Relaxed structures from a DFT study of the gas-phase reaction HfCp2Cl2 + cyclo[OSiH2OSiH2OSiH2] → Hf(OSiH2OSiH2OSiH2(cyclo[CHCHCHCHCH]))CpCl2; second reactant: a molecular model of a siloxane ring of three Si, surface modeled: silica

They can include metastable forms and fragments. Learned potentials proposed many of the starting structures.

A free molecule (10 C, 2 Cl, 16 H, 1 Hf, 3 O and 3 Si atoms, singlet), relaxed in ωB97X-D3(BJ):
35
pbc="F F F"
Hf 2.35 -0.385 -0.837
C 1.405 -1.749 0.998
H 0.783 -1.241 1.737
C 0.949 -2.332 -0.21
H -0.084 -2.345 -0.555
C 2.075 -2.842 -0.905
H 2.065 -3.328 -1.882
C 3.229 -2.602 -0.108
H 4.253 -2.861 -0.375
C 2.815 -1.927 1.064
H 3.464 -1.571 1.864
Cl 2.777 1.428 0.626
Cl 4.123 -0.38 -2.4
O 0.828 0.195 -1.888
Si -0.464 0.085 -2.873
H -0.03 0.317 -4.27
H -1.078 -1.258 -2.724
O -1.601 1.18 -2.465
Si -1.845 2.737 -2.034
H -2.791 3.35 -2.988
H -0.538 3.442 -2.019
O -2.519 2.801 -0.552
Si -2.082 2.519 1.007
H -3.294 2.25 1.81
H -1.358 3.712 1.516
C -0.937 1.015 1.088
H -0.076 1.252 0.445
C -0.679 0.842 2.542
H -0.044 1.503 3.135
C -1.406 -0.22 2.989
H -1.472 -0.562 4.024
C -2.094 -0.836 1.861
H -2.76 -1.698 1.931
C -1.792 -0.148 0.725
H -2.172 -0.343 -0.279

The reactants' complex (10 C, 2 Cl, 16 H, 1 Hf, 3 O and 3 Si atoms, singlet), relaxed in ωB97X-D3(BJ):
35
pbc="F F F"
Hf 1.243 -0.202 1.074
C 1.566 -2.661 1.255
H 1.514 -3.142 2.231
C 0.478 -2.46 0.356
H -0.556 -2.757 0.524
C 0.983 -1.838 -0.807
H 0.399 -1.522 -1.67
C 2.377 -1.641 -0.629
H 3.046 -1.14 -1.329
C 2.738 -2.173 0.632
H 3.734 -2.155 1.069
C 0.235 1.521 2.58
H 0.591 2.544 2.459
C 0.8 0.538 3.431
H 1.661 0.678 4.081
C 0.095 -0.672 3.233
H 0.281 -1.613 3.749
C -0.929 -0.428 2.272
H -1.666 -1.148 1.922
C -0.847 0.928 1.882
H -1.473 1.417 1.137
Cl 0.818 1.316 -0.759
Cl 3.393 0.69 1.686
O -1.419 -0.131 -2.96
Si -2.435 0.028 -1.686
H -3.768 -0.497 -2.061
H -1.904 -0.733 -0.535
O -2.576 1.608 -1.282
Si -1.971 2.956 -2.011
H -1.161 3.724 -1.046
H -3.108 3.768 -2.502
O -1.072 2.488 -3.298
Si -0.672 1.011 -3.882
H 0.789 0.802 -3.849
H -1.185 0.898 -5.267
